First-principles data

crystal; system; functional; remark; formation enthalpy change of the defect in charge state +1 with uniaxial loading along [100] to +1% strain, preferred orientation, Fermi energy at the valence-band edge [meV]
rhombohedral perovskite AlLaO₃; calcium replacing lanthanum (Ca_{La}), lowest-energy structure taken separately for each charge; HSE06; "rough, as the host's stress is far from linear; the supercell may bias an open shell's anisotropy; it may have changed its form; not checked against measurements"; 1